Simulation summary

Crystal, Symmetry, System, Theory, Electron band mass [m_e]
monoclinic ScBr₂I, "C2/m, #12", "biaxial ε∥ = -2.4%, (001) plane", rev-vdW-DF2, 1.09